Compound & Symmetry & System & Method & Remark & Result \\
\hline
single Ir atom on freestanding pristine monolayer SnS2 in the 1T phase & - & - & r2SCAN+rVV10 & this method missed its lab check & binding energy (at its deepest site, against the free atom, positive if bound) 5.67 eV; energy relative to the free atom (at the transition state for passing through) -3.88 eV; energy relative to bulk Ir (at its deepest site) 1.91 eV; energy relative to bulk Ir (at the transition state for passing through) 3.71 eV \\
single Sn atom on free-standing graphene with a three-atom vacancy & - & - & HSE06+rVV10 on r2SCAN+rVV10 geometries & the same calculation in r2SCAN+rVV10 missed its lab check & binding energy (at its deepest site, against the free atom, positive if bound) 4.75 eV; energy relative to the free atom (at the transition state for passing through) -4.14 eV; energy relative to an adatom on the pristine sheet (at its deepest site) -4.30 eV; energy relative to an adatom on the pristine sheet (at the transition state for passing through) -3.69 eV \\
single K atom on unsupported 1H-phase MoS2 monolayer with a Mo vacancy and three of the S atoms bonded to it also missing, cut from the upper face & - & - & r2SCAN+rVV10 & this method missed its lab check & binding energy (at its deepest site, against the free atom, positive if bound) 3.02 eV; energy relative to the free atom (at the transition state for passing through) 0.49 eV; energy relative to bulk K (at its deepest site) -2.10 eV; energy relative to bulk K (at the transition state for passing through) 1.41 eV; energy relative to an adatom on the pristine sheet (at its deepest site) -1.08 eV; energy relative to an adatom on the pristine sheet (at the transition state for passing through) 2.43 eV \\
nickel monoaluminide & Pm-3m, no. 221 & O_Ni–O_Ni pair (both O atoms off-center), CsCl type structure, 108-site supercell, 2.64 Å apart, on lattice sites 2.86 Å apart, sharing no host neighbours, one O beside 1 Ni and 4 Al, one O beside 4 Al & r2SCAN meta-GGA & not checked against measurements; may include binding to the vacancy beside O; the interaction reaches far, so further shells and periodic images may matter & binding energy (positive if they attract) 1.344 eV \\
single Rh atom on unsupported graphene with one V_C point defect & - & - & rev-vdW-DF2 on r2SCAN+rVV10 geometries & the same calculation in r2SCAN+rVV10 missed its lab check & binding energy (at its deepest site, against the free atom, positive if bound) 8.40 eV; energy relative to the free atom (at the transition state for passing through) -4.73 eV; energy relative to an adatom on the pristine sheet (at its deepest site) -6.63 eV; energy relative to an adatom on the pristine sheet (at the transition state for passing through) -2.96 eV \\
Ru & P63/mmc & H-H pair (interstitial H), 96-site supercell, 5.16 Å apart, sharing no host neighbours, each H beside 6 Ru & RPBE on rescaled r2SCAN geometries & not checked against measurements & binding energy (positive if they attract) -0.003 eV \\
Rh (single atom) / free-standing pristine 1L GaS & - & - & rev-vdW-DF2 on r2SCAN+rVV10 geometries & the same calculation in r2SCAN+rVV10 missed its lab check & binding energy (at its deepest site, against the free atom, positive if bound) 4.94 eV \\
Sn/1T-PtSe2 monolayer with one upper-face Se monovacancy (one Sn atom, no substrate) & - & - & RPBE on r2SCAN+rVV10 geometries & the same calculation in r2SCAN+rVV10 missed its lab check; may not be converged & binding energy (at its deepest site, against the free atom, positive if bound) 2.94 eV; energy relative to the free atom (at the transition state for passing through) -1.15 eV; energy relative to an adatom on the pristine sheet (at its deepest site) -1.87 eV; energy relative to an adatom on the pristine sheet (at the transition state for passing through) -0.08 eV \\
one Cs adatom on free-standing graphene with a V2(H)4 divacancy, i.e. one H bonded to each of the 4 rim atoms & - & - & rev-vdW-DF2 on r2SCAN+rVV10 geometries & the same calculation in r2SCAN+rVV10 missed its lab check & binding energy (at its deepest site, against the free atom, positive if bound) 1.67 eV; energy relative to the free atom (at the transition state for passing through) 5.96 eV; energy relative to an adatom on the pristine sheet (at its deepest site) -0.14 eV; energy relative to an adatom on the pristine sheet (at the transition state for passing through) 7.49 eV \\
one antimony atom on an unsupported 1H-WS2 monolayer with two neighbouring columns of sulfur removed & - & - & RPBE on r2SCAN+rVV10 geometries & the same calculation in r2SCAN+rVV10 missed its lab check & binding energy (at its deepest site, against the free atom, positive if bound) 2.25 eV; energy relative to the free atom (at the transition state for passing through) 2.05 eV; energy relative to an adatom on the pristine sheet (at its deepest site) -2.34 eV; energy relative to an adatom on the pristine sheet (at the transition state for passing through) 1.96 eV \\
one Li atom on a free-standing GaS monolayer missing one S atom from its upper face & - & - & HSE06+rVV10 on r2SCAN+rVV10 geometries & the same calculation in r2SCAN+rVV10 missed its lab check; a site away from the opening is lower & binding energy (at its deepest site, against the free atom, positive if bound) 2.19 eV; energy relative to an adatom on the pristine sheet (at its deepest site) -1.01 eV \\
Cs/1H-WSe2 monolayer with one upper-face Se monovacancy (one Cs atom, no substrate) & - & - & rev-vdW-DF2 on r2SCAN+rVV10 geometries & the same calculation in r2SCAN+rVV10 missed its lab check & binding energy (at its deepest site, against the free atom, positive if bound) 2.29 eV; energy relative to the free atom (at the transition state for passing through) 7.93 eV; energy relative to an adatom on the pristine sheet (at its deepest site) -1.17 eV; energy relative to an adatom on the pristine sheet (at the transition state for passing through) 9.05 eV \\
single Ag atom on freestanding pristine monolayer PtS2 in the 1T phase & - & - & RPBE on r2SCAN+rVV10 geometries & the same calculation in r2SCAN+rVV10 missed its lab check & binding energy (at its deepest site, against the free atom, positive if bound) 0.52 eV \\
one Ta atom on a free-standing GaSe monolayer missing one Se atom from its upper face & - & - & HSE06+rVV10 on r2SCAN+rVV10 geometries & the same calculation in r2SCAN+rVV10 missed its lab check; the atom pulls one of the sheet's from its place & binding energy (at its deepest site, against the free atom, positive if bound) 6.80 eV; energy relative to the free atom (at the transition state for passing through) -4.28 eV; energy relative to an adatom on the pristine sheet (at its deepest site) -5.52 eV; energy relative to an adatom on the pristine sheet (at the transition state for passing through) -3.01 eV \\
isolated Ir atom on suspended defect-free single-layer h-BN, strained 2% biaxially in tension & - & - & r2SCAN+rVV10 & this method missed its lab check & binding energy (at its deepest site, against the free atom, positive if bound) 1.19 eV; energy relative to the free atom (at the transition state for passing through) 3.20 eV; energy relative to bulk Ir (at its deepest site) 6.40 eV; energy relative to bulk Ir (at the transition state for passing through) 10.78 eV \\
one Au atom on free-standing monolayer 1H-MoSe2 with O in place of one Se of the upper face & - & - & RPBE on r2SCAN+rVV10 geometries & the same calculation in r2SCAN+rVV10 missed its lab check & binding energy (at its deepest site, against the free atom, positive if bound) 0.27 eV; energy relative to the free atom (at the transition state for passing through) 3.90 eV; energy relative to an adatom on the pristine sheet (at its deepest site) 0.05 eV; energy relative to an adatom on the pristine sheet (at the transition state for passing through) 4.22 eV \\
Ga/1H-NbS2 monolayer with one upper-face S monovacancy (one Ga atom, no substrate) & - & - & RPBE on rev-vdW-DF2 geometries & the same calculation in r2SCAN+rVV10 missed its lab check; a site away from the opening is lower & binding energy (at its deepest site, against the free atom, positive if bound) 2.53 eV; energy relative to an adatom on the pristine sheet (at its deepest site) 0.32 eV \\
Cs single atom on pristine 1H-phase MoTe2 monolayer, free-standing & - & - & rev-vdW-DF2 on r2SCAN+rVV10 geometries & the same calculation in r2SCAN+rVV10 missed its lab check & binding energy (at its deepest site, against the free atom, positive if bound) 1.42 eV; energy relative to the free atom (at the transition state for passing through) 5.77 eV \\
one Au atom on a free-standing GaSe monolayer missing one Se atom from its upper face & - & - & RPBE on r2SCAN+rVV10 geometries & the same calculation in r2SCAN+rVV10 missed its lab check & binding energy (at its deepest site, against the free atom, positive if bound) 2.16 eV; energy relative to an adatom on the pristine sheet (at its deepest site) -1.91 eV \\
copper & Fm-3m, no. 225 & Mn_Cu-N_i pair, separated by 4.05 Å, 1 host atom adjacent to both, 6 Cu around N, 108-site supercell & RPBE on rescaled r2SCAN geometries & not checked against measurements & binding energy (positive if they attract) 0.016 eV \\
single Nb atom on unsupported 1H-phase MoS2 monolayer with a pore left by removing one Mo and its full shell of six S & - & - & HSE06+rVV10 on r2SCAN+rVV10 geometries & the same calculation in r2SCAN+rVV10 missed its lab check; includes a lasting relaxation of the sheet; the empty opening is metastable & binding energy (at its deepest site, against the free atom, positive if bound) 8.04 eV; energy relative to the free atom (at the transition state for passing through) -7.60 eV; energy relative to an adatom on the pristine sheet (at its deepest site) -5.35 eV; energy relative to an adatom on the pristine sheet (at the transition state for passing through) -4.92 eV \\
one Sn atom on free-standing monolayer 1H-MoS2 with two S vacancies, one in each face and as close as they can be & - & - & rev-vdW-DF2 on r2SCAN+rVV10 geometries & the same calculation in r2SCAN+rVV10 missed its lab check & binding energy (at its deepest site, against the free atom, positive if bound) 3.02 eV; energy relative to an adatom on the pristine sheet (at its deepest site) -1.81 eV \\
single Mg atom on unsupported 1H-phase WSe2 monolayer with a W vacancy and three of the Se atoms bonded to it also missing, cut from the upper face & - & - & RPBE on r2SCAN+rVV10 geometries & the same calculation in r2SCAN+rVV10 missed its lab check & binding energy (at its deepest site, against the free atom, positive if bound) 2.02 eV; energy relative to the free atom (at the transition state for passing through) -1.64 eV; energy relative to an adatom on the pristine sheet (at its deepest site) -2.08 eV; energy relative to an adatom on the pristine sheet (at the transition state for passing through) -1.70 eV \\
iridium & Fm-3m, no. 225 & Ti_Ir-C_i pair, 108-site supercell, pair separation 3.39 Å, 3 common host neighbors, C coordinated by 6 Ir & PBEsol on rescaled r2SCAN geometries & not checked against measurements; the interaction reaches far, so further shells and periodic images may matter & binding energy (positive if they attract) 0.147 eV \\